Calculated properties

Within r2SCAN+rVV10, a substrate-free ZrO₂ film 3 cation layers thick, cut parallel to the (100) plane of the tetragonal P42/nmc crystal (indices in the a, b, c = 3.6, 3.6, 5.2 Å setting, adsorbate-free) (remark: not checked against measurements; the film left that phase as it relaxed, and what it became depends on the search) is found to have a cation interlayer distance d_1,2, counted from the higher-vacuum-level face of 1.646 Å and a cation interlayer distance d_2,3, counted from the higher-vacuum-level face of 1.670 Å.
an m-HfO₂ (111) slab in vacuum (P21/c, 5 cation layers) (after adsorption of 1 H₂O per 49 Å² on each of the two surfaces) was studied in r2SCAN+rVV10 (remark: not checked against measurements), where its vertical distance from cation layer 1 to cation layer 2, counted from the surface and averaged over the upper and lower faces equals 2.816 Å and its vertical distance from cation layer 2 to cation layer 3, counted from the surface and averaged over the upper and lower faces equals 2.818 Å.
Within r2SCAN+rVV10, a substrate-free Hf₀.₅Zr₀.₅O₂ film 5 cation layers thick, cut parallel to the (101) plane of the tetragonal P42/nmc crystal (Miller indices referred to a 3.6 × 3.6 × 5.2 Å cell, alternating Hf and Zr planes, 1 O each replaced by 2 Cl per surface per 45 Å² cell) (remark: not checked against measurements) is found to have a vertical distance from cation layer 1 to cation layer 2, counted from the surface and averaged over the upper and lower faces of 2.950 Å and a vertical distance from cation layer 2 to cation layer 3, counted from the surface and averaged over the upper and lower faces of 2.946 Å.